Computed values

| Compound | Space group | Method | D(E) averaged from about 0.4 eV below to about 0.4 eV above E_F [states/eV per atom] |
|---|---|---|---|
| CaMgCu4O6 | Pmm2 | vdW-DF-cx | 0.328 |